Calculated properties

compound, space group, case, theory, remark, result
orthorhombic Mg6ZnGa, #38, -, AM05, -, DOS within ~0.4 eV of EF 0.360 states/eV per atom
monoclinic Ge6Si3C, #8, -, r²SCAN, -, DOS within ~0.4 eV of EF 0.051 states/eV per atom
orthorhombic HfZr2PtAu2Al3, #38, "silver dopant on a gold site (Ag_Au), 25% Ag substitution", r²SCAN, -, DOS within ~0.4 eV of EF 0.392 states/eV per atom
orthorhombic CaPtSb, #62, "arsenic dopant on an antimony site (As_Sb), 12.5% As substitution", r²SCAN, -, DOS within ~0.4 eV of EF 0.372 states/eV per atom
cubic MnNiSn, #216, "cobalt dopant on a nickel site (Co_Ni), 1 out of 8", r²SCAN, -, DOS within ~0.4 eV of EF 0.622 states/eV per atom; spin polarization near the Fermi level -15.92 %; net spin magnetic moment per cell 29.59 Bohr magnetons; highest spin magnetic moment among all atomic sites 3.782 Bohr magnetons
orthorhombic Cu3SbSe4, #31, "bismuth dopant on a selenium site (Bi_Se) (site 1 of 3), 1 out of 16", GGA-PBEsol, -, DOS within ~0.4 eV of EF 0.427 states/eV per atom
hexagonal Hf6RuAl2, #189, "neutral ruthenium antisite on the aluminum site (Ru_Al), 27-atom supercell", AM05, -, DOS within ~0.4 eV of EF 0.998 states/eV per atom
Zr6RuBi2, P31m, "neutral Bi vacancy, 27-atom cell", HSE, -, DOS within ~0.4 eV of EF 0.728 states/eV per atom
tetragonal HfPd9Bi2, #123, "neutral palladium-site vacancy (V_Pd) (site 4 of 4), 24-atom supercell", optPBE-vdW, -, DOS within ~0.4 eV of EF 0.502 states/eV per atom
tetragonal La2Ni3Zn5, #115, -, AM05, -, DOS within ~0.4 eV of EF 0.689 states/eV per atom
tetragonal Zr2Pd9Ge, #123, -, AM05, -, DOS within ~0.4 eV of EF 0.215 states/eV per atom
tetragonal Mn14FeCo, #123, -, r²SCAN, doubtful, DOS within ~0.4 eV of EF 0.601 states/eV per atom; spin polarization near the Fermi level -61.12 %; highest spin magnetic moment among all atomic sites 4.041 Bohr magnetons
orthorhombic SrPdAuSn2, #67, -, r²SCAN+D3(BJ)-ATM+SOC, -, DOS within ~0.4 eV of EF 0.402 states/eV per atom
Y5SbBi4, Immm, "neutral Bi vacancy (site 2 of 2), 30-atom cell", LDA, -, DOS within ~0.4 eV of EF 0.270 states/eV per atom
Ti5In2N3, R-3m, "Zn substituting for In, 1 in 8", LDA, -, DOS within ~0.4 eV of EF 0.519 states/eV per atom
BaMg6Zn4, P-6m2, "Cu substituting for Zn (8-fold site), 1 in 12", HSE, -, DOS within ~0.4 eV of EF 0.364 states/eV per atom